DFT results

amorphous In-Ga oxide (In:Ga = 2:1), O atom (neighbours In at 2.02 Å (which has 5 O), In at 2.05 Å (5 O), In at 2.19 Å (6 O); 2.14 Å from the defect) at an O vacancy (charge +2; the missing O was bonded to 4 In; nearest metals In at 2.3 Å, In at 2.3 Å, In at 2.5 Å, In at 2.7 Å and Ga at 3.8 Å), 1 eV broadening, energy scale calibrated to ZnO's measured peak by LAK with a full core hole on r2SCAN geometries (remark: such values missed their lab check; a learned potential made the glass) → O K-edge absorption threshold (taken at a cross-section of 0.25 Mb) 531.26 eV, O K-edge XAS centroid (528–548 eV) 538.39 eV, energy of the 1st of 3 peaks in the oxygen K-edge X-ray absorption spectrum 533.2 eV, O K-edge photoabsorption peak location (no. 2 of 3) 536.5 eV, photon energy at the 3rd of 3 O K-edge absorption maxima 541.7 eV